| Compound | Symmetry | System | Functional | Remark | Result |
|---|---|---|---|---|---|
| tetragonal Cu$_2$FeRh | I-4m2, no. 119 | - | hybrid DFT (HSE06) | - | theoretical electronic band gap 0.0 eV |
| Mo4Co3 | Cmmm | neutral Co-on-Mo antisite (14-fold site), 28-atom cell, Co-rich | DFT (r2SCAN) | - | formation energy 0.0 eV |
| orthorhombic Rh$_6$Ti$_5$V | Immm, no. 71 | (0 0 1) slab, 6.0-Å-thick slab | DFT (r2SCAN) | - | density of states N(E) averaged over approximately E$_F$ ± 0.2 eV 0.827 states/eV per atom |
| tetragonal V$_4$W$_5$ | I4/mmm, no. 139 | neutral vanadium-on-W antisite defect (14-fold site), 27-atom supercell | DFT (r2SCAN) | - | density of states N(E) averaged over approximately E$_F$ ± 0.4 eV 0.891 states/eV per atom |
| Pd3Cu7 | C2/m | - | MEAM (force field) | - | bulk modulus B 162 GPa |
| AlB4N3P2 | Imm2 | Ge substituting for P, 1 in 10 | hybrid DFT (HSE06) | - | theoretical largest gap near E$_F$ 0.823 eV; theoretical energy gap between occupied and unoccupied states 0.000 eV |
| LaPd4P2 | P42/mnm | neutral N interstitial, 28-atom cell, from the pure elements | r²SCAN+D3(BJ) | - | formation energy 0.3 eV |
| orthorhombic AlCa$_5$Zn$_2$ | Fmmm, no. 69 | neutral Al monovacancy, 32-atom supercell | optB88-vdW | - | density of states N(E) averaged over approximately E$_F$ ± 0.4 eV 0.925 states/eV per atom |
| rhombohedral Co$_4$Ti$_3$Zn | R-3m, no. 166 | substitutional Hf on the Ti site (14-fold site), 1/12 substitution | optPBE-vdW | doubtful: it includes the strain energy of another functional's geometry | energy of substitution 0.1 eV |
| rhombohedral C$_3$N$_6$Y$_2$ | R-3c, no. 167 | substitutional In on the Y site, 1/8 substitution | DFT (PBEsol) | - | energy of substitution 4.9 eV |
| orthorhombic AlBaOSr$_2$ | Pmmm, no. 47 | neutral Sr monovacancy, 30-atom supercell | TASK | - | density of states N(E) averaged over approximately E$_F$ ± 0.4 eV 0.634 states/eV per atom |
| α-elemental tin | Fd-3m, no. 227 | (3 1 1) slab, 9.9 Å thick hydrogen-passivated film | DFT (PBEsol) | - | ionization energy 4.8 eV |
| KGeTaS5 | P-1 | Zr substituting for Ta, 1 in 6 | DFT (r2SCAN) | - | energy of substitution -0.5 eV |
| Hf2TiSnTe8 | P2/m | - | HSE06+D3(BJ) | - | theoretical electronic band gap 0.0 eV |
| NiAs-type aluminium phosphide | P6$_3$/mmc, no. 194 | substitutional Re on the Al site, 1/24 substitution | DFT (r2SCAN) | - | a 3.613 Å; cell parameter along the c axis 5.639 Å; average of the 6 shortest interatomic distances from the doping site 2.478 Å; relative change in mean atomic volume -0.354 % |
| BaSr2Zr2PbO9 | P3m1 | - | DFT (PBEsol) | - | hole effective mass m$_h$* harmonically averaged over directions 1.312 m_0 |